With HSE06, we obtain for the carbon–gallium complex (C_O–Ga_Si) in low quartz (SiO₂) (charge 0, spin 1/2, about C1 symmetry, nucleus: O with 1 Si at 1.60 Å and 1 Ga at 1.77 Å, 3.08 Å from the atom with the most spin) a smallest-magnitude principal value of the ¹⁷O hyperfine tensor of -1.61 MHz, a ¹⁷O A-tensor eigenvalue of intermediate magnitude of -1.80 MHz, a ¹⁷O principal hyperfine coupling constant (largest in magnitude) of -6.80 MHz and a core contribution to the ¹⁷O Fermi contact term of 1.15 MHz.
Calculations on the nitrogen–fluorine complex (N_O–Fᵢ) in monoclinic HfO₂ (charge -1, spin 1/2, on the O site with 3 Hf at a mean 2.08 Å, about C1 symmetry, nucleus: O with 3 Hf at 2.04 to 2.09 Å, 2.44 Å from the atom with the most spin) with HSE06 (remark: this charge is never the stable one) yield a smallest-magnitude principal value of the ¹⁷O hyperfine tensor of -21.0 MHz, a ¹⁷O A-tensor eigenvalue of intermediate magnitude of -21.3 MHz, a ¹⁷O principal hyperfine coupling constant (largest in magnitude) of -55.8 MHz and a core contribution to the ¹⁷O Fermi contact term of 9.34 MHz.
With HSE06, we obtain for Mg on Al's site next to a vacancy of O in alpha-Al2O3 in R-3c (charge 0, spin 1/2, about C1 symmetry, nucleus: O with 4 Al at 1.85 to 2.00 Å, 1.96 Å from the atom with the most spin) a smallest-magnitude principal value of the ¹⁷O hyperfine tensor of -30.8 MHz, a ¹⁷O A-tensor eigenvalue of intermediate magnitude of -30.9 MHz, a ¹⁷O principal hyperfine coupling constant (largest in magnitude) of -47.7 MHz and a core contribution to the ¹⁷O Fermi contact term of 3.85 MHz.